## amorphous form of AlOF, reaction AlI* + 2 F* → Al vacancy + AlF2I(g) at a top Al atom (originally bonded to 4 F and 2 O), for a reconstructed variant of the surface, lateral cell area 1.39 nm²
rev-vdW-DF2//r2SCAN+rVV10 results
remark: not checked against measurements; one site of one small amorphous model
etch product desorption energy: 4.65 eV

## gas-phase ion-pair formation e⁻ + MgHEt → MgH⁺ + C2H5⁻ + e⁻
B2GP-PLYP-D3(BJ)//ωB97X-D3(BJ) results
remark: not checked against measurements
thermochemical threshold at 0 K: 9.65 eV